Q: What does r2SCAN+U give for SrCrSn(PO4)3 (space group R-3)?
A: The electron mass (in the ab plane) is 2.8 m_e and the electron mass (along c) is 2.0 m_e.

Q: What does DFT (r2SCAN) give for orthorhombic Ca₂BiO₄ (space group No. 55)?
A: The bulk modulus is 112 GPa.

Q: What does DFT (r2SCAN) give for monoclinic KSc(SeO₄)₂ (space group No. 12)?
A: The formation energy is -1.65 eV per atom.

Q: What does DFT (r2SCAN) give for cubic LaPt₄Au (space group No. 216)?
A: The mean Bader charge (La) is 1.72 e, the mean Bader charge (Pt) is -0.38 e and the mean Bader charge (Au) is -0.22 e.

Task: estimate the DFT (r2SCAN) result for tetragonal Rb₄PaO₅ (space group No. 79).
Answer: formation energy -2.24 eV per atom

Task: estimate the hybrid DFT (HSE06) result for hexagonal Eu₃N₂Cl (space group No. 194).
Answer: calculated least direct gap 0.41 eV

Task: estimate the DFT (r2SCAN) result for tetragonal Ta₂Fe₅AlB₂ (space group No. 127).
Answer: mean Bader basin volume (Ta) 12.4 Å³, mean Bader basin volume (Fe) 12.3 Å³, mean Bader basin volume (Al) 5.5 Å³ and mean Bader basin volume (B) 7.9 Å³

Task: estimate the DFT (r2SCAN) result for orthorhombic Sc₃SiC₃ (space group No. 63).
Answer: elastic constant (C11) 314 GPa, elastic constant (C12) 87.4 GPa, elastic constant (C13) 70.8 GPa, elastic constant (C22) 268 GPa, elastic constant (C23) 60.7 GPa and elastic constant (C33) 329 GPa

Task: estimate the r2SCAN+rVV10 result for monoclinic Tl₃Tm₂YS₆ (space group No. 12) (remark: 4f levels left out).
Answer: calculated least direct gap 2.15 eV, calculated band gap with spin-orbit coupling 1.48 eV and calculated least direct gap with spin-orbit coupling 1.93 eV

Task: estimate the r2SCAN+rVV10 result for monoclinic Ba₂SnTe₄ (space group No. 11).
Answer: nearest neighbours (Sn–Te) 2.74 Å and nearest neighbours (Ba–Te) 3.51 Å

Task: estimate the hybrid DFT (HSE06) result for monoclinic Ti₂V₂O₇ (space group No. 12).
Answer: sizes of the largest moments within atomic spheres (V) 1.54 μB

Q: What does DFT (r2SCAN) give for orthorhombic BaSn₂O₃ (space group No. 52)?
A: The formation energy is -1.95 eV per atom.

Task: estimate the DFT (r2SCAN) result for CsCl-type PuRu.
Answer: plasma frequency 5.06 eV, rms Fermi velocity 3.59 ×10⁵ m/s, resistivity times mean free path 8.44 ×10⁻¹⁶ Ω m² and spin polarisation of current -24 %

Task: estimate the DFT (r2SCAN) result for beta-K₃AlF₆ (space group No. 87).
Answer: density 2.84 g/cm³

Task: estimate the DFT (r2SCAN) result for orthorhombic Y₃Ni₄Si₄ (space group No. 71).
Answer: width of hyperbolic range 0.00 eV and mean interband ε2 from 800 to 2500 nm 35

Q: What does DFT (r2SCAN) give for orthorhombic RbAlCl₄ (space group No. 62)?
A: The r2SCAN gap without the coupling is 6.21 eV.